{"compound": "nickel indium antimonide Ni₄InSb", "space_group": "C2/m", "method": "MACE-MPA-0 (machine-learned potential)", "lowest zone-center optical phonon frequency (negative if imaginary) [cm^-1]": -46.00}
{"compound": "Ti-Pt-In compound TiPt₂In", "space_group": "P4/mmm", "method": "SOGGA", "lowest zone-center optical phonon frequency (negative if imaginary) [cm^-1]": 87.42}
{"compound": "GaAlB₂N₄", "space_group": "Pm", "method": "PET-OMat-S (machine-learned potential)", "V/N [A^3/atom]": 8.4}
{"compound": "La-Au-Zn-Ga compound LaAuZn₂Ga", "space_group": "I4mm", "method": "vdW-DF3-opt1", "electronic DOS in a window of about ±0.2 eV centered on the Fermi energy [states/eV per atom]": 0.508}
{"compound": "titanium indium nitride Ti₂In₂N", "space_group": "R3̄m", "method": "TM", "V/N [A^3/atom]": 16.2}
{"compound": "Ba-Ca-La compound Ba₁₀CaLa", "space_group": "I4/mmm", "method": "r2SCAN", "remark": "doubtful: the cell and its end members may not have kept one structure", "alloy formation enthalpy from the P4/mmm parent compounds Ba₅Ca and Ba₅La [meV per atom]": 0.183}
{"compound": "cesium sodium telluride CsNaTe", "space_group": "P6̄m2", "method": "PET-OMAD-S (machine-learned potential)", "V/N [A^3/atom]": 41.5}
{"compound": "Ca-Au-Mg compound Ca₂AuMg", "space_group": "P4/mmm", "method": "BLYP", "Debye temperature derived from elastic moduli [K]": 218.6}